Simulation summary

DFT-PBEsol predicts that MgPbAl4O8 (F-43m) (in the MgCdAl4O8 lattice) has a mean nearest-neighbor separation of 1.932 Å and an average Pb-site bond length (4 nearest neighbors) of 2.136 Å.
DFT (r2SCAN) gives WHf3O8 (P2/m) (in the WRu3O8 lattice) a mean nearest-neighbor separation of 1.989 Å and an average Hf-site bond length (6 nearest neighbors) of 2.010 Å.
DFT (r2SCAN) predicts that Sr2TiRuO6 (P4/mmm) (+2.4% biaxial strain in the (100) plane, other dimensions held) has a mean nearest-neighbor separation of 2.142 Å, a minimum first-shell distance around Ru of 1.961 Å and a distance from Ru to its farthest first-shell neighbor of 2.042 Å.
DFT-PBE predicts that TeMoO6 (P4mm) has a mean nearest-neighbor separation of 1.861 Å.
DFT-PBEsol predicts that Mg3Sb2 (P-3m1) (on the lattice of Mg3Bi2) has a mean nearest-neighbor separation of 2.931 Å and an average Sb-site bond length (7 nearest neighbors) of 3.012 Å.
DFT-PBEsol predicts that GeSi4 (R-3m) (under +3.6% shear between [11-20] and [1-100]) has a mean nearest-neighbor separation of 2.352 Å, a minimum first-shell distance around Ge of 2.368 Å and a distance from Ge to its farthest first-shell neighbor of 2.402 Å.
DFT-PBE predicts that magnesium metasilicate (R3c) (under uniaxial strain of +3% in the [0001] direction, other dimensions fixed) has a mean nearest-neighbor separation of 1.823 Å, a minimum first-shell distance around Mg of 2.029 Å and a distance from Mg to its farthest first-shell neighbor of 2.128 Å.
DFT (r2SCAN) gives Zr2Nb3C2N3 (R3m) (+2% biaxial strain in the (11-20) plane, other dimensions held) a mean nearest-neighbor separation of 2.253 Å, a minimum first-shell distance around Nb of 2.210 Å and a distance from Nb to its farthest first-shell neighbor of 2.386 Å.
DFT-PBEsol gives AlBN2 (P-4m2) (under +2.4% shear between [100] and [001]) a mean nearest-neighbor separation of 1.683 Å, a minimum first-shell distance around Al of 1.834 Å and a distance from Al to its farthest first-shell neighbor of 1.851 Å.
DFT-PBEsol predicts that InAlPAs (Pmm2) (under +1.5% shear between [100] and [001]) has a mean nearest-neighbor separation of 2.448 Å, a minimum first-shell distance around As of 2.460 Å and a distance from As to its farthest first-shell neighbor of 2.607 Å.
DFT-PBEsol predicts that a nanosheet of ZrSnSe3Te (ε_biax = -1.5% in plane) has a mean nearest-neighbor separation of 2.680 Å, a vertical distance between the top and bottom atoms of 3.520 Å, a minimum first-shell distance around Sn of 2.699 Å and a distance from Sn to its farthest first-shell neighbor of 2.913 Å.
DFT-PBEsol gives HfSi3O8 (R3m) (on the lattice of GeSi3O8) a mean nearest-neighbor separation of 1.599 Å.
DFT-PBE gives wurtzite InSb (P63mc) (+3.6% biaxial strain in the (11-20) plane, other dimensions held) a mean nearest-neighbor separation of 2.914 Å, a minimum first-shell distance around Sb of 2.914 Å and a distance from Sb to its farthest first-shell neighbor of 2.958 Å.
DFT-PBEsol predicts that KLaTi2O6 (I-42m) (under biaxial strain of +3% in the (001) plane, other dimensions fixed) has a mean nearest-neighbor separation of 2.111 Å, a minimum first-shell distance around La of 2.535 Å and a distance from La to its farthest first-shell neighbor of 3.055 Å.
DFT-PBEsol predicts that a nanosheet of chromium thiophosphate (ε_biax = -1% in plane) has a mean nearest-neighbor separation of 2.104 Å, a vertical distance between the top and bottom atoms of 3.679 Å, a minimum first-shell distance around Cr of 2.360 Å and a distance from Cr to its farthest first-shell neighbor of 2.400 Å.
DFT-PBEsol predicts that β-pyrochlore CsW2O6 (under biaxial strain of +2% in the (001) plane, other dimensions fixed) has a mean nearest-neighbor separation of 2.091 Å, a minimum first-shell distance around O of 1.939 Å and a distance from O to its farthest first-shell neighbor of 1.955 Å.
DFT-PBEsol gives gallium antimonide (P63mc) (in the InSb lattice) a mean nearest-neighbor separation of 2.819 Å and an average Ga-site bond length (4 nearest neighbors) of 2.824 Å.
rev-vdW-DF2 predicts that SbBN2 (P-3m1) (in the AlBN2 lattice) has a mean nearest-neighbor separation of 1.849 Å and an average Sb-site bond length (3 nearest neighbors) of 2.039 Å.
DFT-PBEsol predicts that NbTa2CN2 (P-6m2) (in the NbW2CN2 lattice) has a mean nearest-neighbor separation of 2.184 Å and an average Ta-site bond length (6 nearest neighbors) of 2.201 Å.
PBE+D3(BJ) gives BePbN2 (P-6m2) (in the BeGeN2 lattice) (remark: doubtful) a mean nearest-neighbor separation of 1.758 Å and an average Pb-site bond length (3 nearest neighbors) of 1.758 Å.
DFT-PBEsol predicts that copper cobalt tin sulfide (Fmm2) (under biaxial strain of +2% in the (001) plane, other dimensions fixed) has a mean nearest-neighbor separation of 2.282 Å, a minimum first-shell distance around Cu of 2.287 Å and a distance from Cu to its farthest first-shell neighbor of 2.297 Å.
PBE+D3(BJ) gives TiSn3S3Se5 (Pm) (in the ZrSn3S3Se5 lattice) a mean nearest-neighbor separation of 2.595 Å and an average Ti-site bond length (6 nearest neighbors) of 2.552 Å.
DFT-PBE predicts that a sheet of NbO2 (+1% biaxial strain in its plane) has a mean nearest-neighbor separation of 2.093 Å, a vertical distance between the top and bottom atoms of 2.342 Å, a minimum first-shell distance around Nb of 2.093 Å and a distance from Nb to its farthest first-shell neighbor of 2.093 Å.
DFT-PBEsol gives TiVO4 (I-4m2) (+2.25% biaxial strain in the (110) plane, other dimensions held) a mean nearest-neighbor separation of 1.938 Å, a minimum first-shell distance around V of 1.931 Å and a distance from V to its farthest first-shell neighbor of 1.944 Å.
DFT-PBEsol gives a sheet of MgZnBr4 (on the lattice of MgCdBr4) a mean nearest-neighbor separation of 2.652 Å, a vertical distance between the top and bottom atoms of 2.892 Å and an average Zn-site bond length (6 nearest neighbors) of 2.645 Å.
DFT-PBE gives cadmium metasilicate (Pmn21) (in the ZnSiO3 lattice) a mean nearest-neighbor separation of 1.711 Å and an average Cd-site bond length (4 nearest neighbors) of 2.186 Å.
DFT-PBEsol gives MnPd2 (Pnma) (under biaxial strain of +2% in the (001) plane, other dimensions fixed) a mean nearest-neighbor separation of 2.660 Å, a minimum first-shell distance around Mn of 2.660 Å and a distance from Mn to its farthest first-shell neighbor of 2.919 Å.
DFT (r2SCAN) predicts that Al2Cu (C2/m) (under biaxial strain of +1% in the (001) plane, other dimensions fixed) has a mean nearest-neighbor separation of 2.627 Å, a minimum first-shell distance around Al of 2.615 Å and a distance from Al to its farthest first-shell neighbor of 2.875 Å.
DFT-PBE predicts that Ag2CuIn3Sn2 (Pm) (under +1.5% shear between [010] and [100]) has a mean nearest-neighbor separation of 2.759 Å, a minimum first-shell distance around Ag of 2.815 Å and a distance from Ag to its farthest first-shell neighbor of 3.284 Å.
DFT-PBEsol gives VW (I41/amd) (-4.5% biaxial strain in the (001) plane, other dimensions held) a mean nearest-neighbor separation of 2.575 Å, a minimum first-shell distance around W of 2.575 Å and a distance from W to its farthest first-shell neighbor of 2.575 Å.
DFT-PBEsol gives Fe3NiO4 (Pmmm) (under biaxial strain of +2% in the (001) plane, other dimensions fixed) a mean nearest-neighbor separation of 2.133 Å, a minimum first-shell distance around O of 2.122 Å and a distance from O to its farthest first-shell neighbor of 2.157 Å.
DFT (r2SCAN) gives In6Se7 (P21/m) (under uniaxial strain of +2% in the [100] direction, other dimensions fixed) a mean nearest-neighbor separation of 2.732 Å, a minimum first-shell distance around Se of 2.656 Å and a distance from Se to its farthest first-shell neighbor of 3.174 Å.